Task: estimate the r²SCAN result for Mn diffusion along the coincidence interface of Cu(111) with β-Si3N4(0001) (matched at 9:1 surface cells, rotated by 0°, Si3N4 strained by -0.3% and -0.3%) (remark: this method missed its lab check; an idealized interface).
Answer: Mn–V pair migration energy along [-101] (Cu sites) 1.00 eV, Mn–V pair migration energy along [1-21] (Cu sites) 1.00 eV, barrier to manganese migration by an interstitial or interstitialcy mechanism along [-101] 1.89 eV and barrier to manganese migration by an interstitial or interstitialcy mechanism along [1-21] 1.89 eV